[HSE06] MnRh2Sb (Fm-3m), on the lattice of MnCo2Sb: calculated E_g = 0.00 eV
[LDA] Sc2Bi3Sb3S12 (R3): calculated E_g = 1.38 eV
[HSEsol+SOC] TiTaN₂ (P321), at the lattice parameters of TaMoN₂: calculated E_g = 0.00 eV
[HSE06] Hg2Cd2Se3Te (Pm), +1.5% biaxial strain in the (100) plane, other dimensions held: calculated E_g = 0.28 eV